compound  symmetry  theory  calculated E_gap [eV]
Cs3NiO2(O2)2  P1  r2SCAN+U  0.7